Computed values

rhombohedral MgSe6SnZr2 [R3] was studied in r2SCAN+rVV10, where its shear modulus G equals 23 GPa and its Young's modulus of elasticity equals 61 GPa.

triclinic GaGeLaO5 [P-1] was studied in r²SCAN, where its net spin moment equals 0.00 μB per atom.

trigonal AgTe2Tm [P3m1] was studied in r2SCAN+rVV10, where its atomic volume equals 30.6 Å³ per atom.

Within phonons at Γ and the response to a field (r2SCAN), monoclinic Sb2Zn [P21/c] (temperature: 600, bands: hse06, carriers: holes, doping: 19) is found to have a static permittivity entered in the AMSET transport calculation of 15.0 and an effective polar-mode energy Epo of 17 meV.

monoclinic Cu3P7Sn [P21/m] was studied in r²SCAN, where its formation enthalpy equals -0.15 eV per atom.

Within r²SCAN, tetragonal CoFeNi2 [P4/mmm] is found to have a crystallographic density Dx of 8.89 g/cm³, a decomposition energy ΔEd (compound minus competing phases) of 27 meV atom⁻¹, a cohesive energy Ec of 4.76 eV per atom and a N(EF) of 0.50 per eV per atom.

Within vdW-DF3-opt2, YTe2Se [Cmcm] is found to have a net spin moment of 0.00 μB per atom.

monoclinic O6Si2Sn [C2/c] was studied in r²SCAN, where its total (electronic + ionic) dielectric constant equals 6.7.

Within r2SCAN, static, by perturbation theory, rhombohedral BiF9MgSi [R3c] is found to have a static Kurtz–Perry coefficient dKP of 0.69 pm/V and a maximum static SHG coefficient for parallel polarizations of 1.04 pm/V.

Within Boltzmann equation in the hybrid HSE06, orthorhombic AgCuRbTaTe4 [Ama2] (temperature: 300) is found to have a phonon ⟨Γ/ω⟩ at 300 K (HSE06, BTE) of 17.91 %.

Bi14O14(TeO3)4Te3 [Fmm2] (gap: G0W0, wavelength: 248, period: 100, width: 30, height: 150) was studied in r2SCAN+rVV10 with the gap of G0W0 from r2SCAN, with independent particles, where its film RI at 248 nm equals 2.83 and its film extinction coefficient at 248 nm equals 1.67.

CuAlTeSe [P2221] (carriers: electrons) was studied in full matrix elements in PBEsol, on HSE06's bands, where its electron mobility μe (full matrix elements) equals 1100 cm²/Vs.

W4Re2C5 [R3m] (start: PBEsol) was studied in G0W0 from PBEsol, where its τe at 2 eV (G₀W₀, PBEsol starting point) equals 9.6 fs, its electron λ_inel (2 eV, G₀W₀ on PBEsol) equals 4.9 nm, its quasihole lifetime at 2 eV from one-shot GW on top of PBEsol equals 11.3 fs, its hole λ_inel (2 eV, G₀W₀ on PBEsol) equals 2.8 nm and its electron λ_inel (5 eV, G₀W₀ on PBEsol) equals 0.9 nm.

Within HSE06, Cl8Li6Mg Suzuki phase is found to have a formation enthalpy of -1.96 eV per atom.

Within HSE06, rhombohedral Ge3S3Sb4Se9 [R3c] is found to have a computed band gap of 1.92 eV.

Within r2SCAN, from the optical spectrum, GaS2 [R3m] (wavelength: 633, thickness: 10) is found to have a plasma frequency ωp of the free electrons of 2.59 eV.

Within PBEsol, the (100) surface of LiZrSe2 [I41/amd] is found to have an E_vac − EF of 3.70 eV.

Within HSE06, tetragonal O6Sn2Zr [P42/mnm] is found to have a computed Eg (direct) of 4.26 eV.

Within r2SCAN0, cubic CaLu2O4 [Fd-3m] is found to have a computed Eg (direct) of 6.59 eV, a crystallographic density Dx of 7.23 g/cm³ and a decomposition energy ΔEd (compound minus competing phases) of 38 meV atom⁻¹. In experiments on CaLu2O4 (CaFe2O4 type, Pnma), the density is 8.09 g/cm³ (single crystal, X-ray diffraction).

monoclinic BaO3Si [C2/c] was studied in r²SCAN, where its net spin moment equals 0.00 μB per atom.

monoclinic Cs2O4TiZn [P21] was studied in r²SCAN, where its B0 equals 45 GPa.

Within r2SCAN+U, orthorhombic IrO12Rh3W2 [Cmm2] is found to have a net spin moment of 0.00 μB per atom.

triclinic ordered ZnZr0.9375Ti0.0625N2 [P1] was studied in r²SCAN, where its high-frequency dielectric constant ε∞ equals 6.90, its min ω_opt(Γ) equals 58 cm⁻¹, its top of the phonon spectrum at Γ with the LO–TO correction applied equals 765 cm⁻¹ and its average frequency of the IR-active modes equals 304 cm⁻¹.

orthorhombic Ac2S2Te3 [Cmcm] was studied in r²SCAN, where its shear modulus G equals 22 GPa and its Young's modulus of elasticity equals 57 GPa.

Within HSE06 with spin-orbit coupling where it matters, averaged at 300 K, over all directions, tetragonal AlMnSi [I4mm] is found to have a ⟨mh*⟩ (HSE06) of 1.30 m_0.

Within r2SCAN+U, Na6NiO4 [Cc] is found to have a computed band gap of 1.55 eV.

Within r²SCAN, orthorhombic AlAsSeZn [Pmm2] is found to have a net spin moment of 0.00 μB per atom.

rhombohedral MgO6Rh2Ti [R3] was studied in r2SCAN+U, where its B0 equals 206 GPa.

cubic AgScSe2 [Fd-3m] was studied in r²SCAN, where its B0 equals 70 GPa.

Within r²SCAN, trigonal CuPd3Zn5 [P-31m] is found to have a plasma frequency anisotropy ωp,mid/ωp,max along the principal axes of 1, an integrated solar absorptance A_sol of an optically flat surface of 19 %, a daylight transmittance at a film thickness of 10 nm of 60 %, a plasmonic quality factor −ε1/ε2 at 633 nm of 4.95, a reflectivity at 633 nm of 90 % and a reflectance difference between polarizations at 633 nm of 1 points.

Within G0W0 from r2SCAN (with r2SCAN's spin-orbit coupling added), GeS2 [I-42d] is found to have a computed G0W0+SOC direct band gap of 4.26 eV and a computed energy of the minimum direct gap above Eg in G₀W₀ with SO coupling of 0.04 eV.

Within r2SCAN+rVV10, tetragonal ordered In0.5Al0.5Sb [P-4m2] is found to have a B0 of 52 GPa.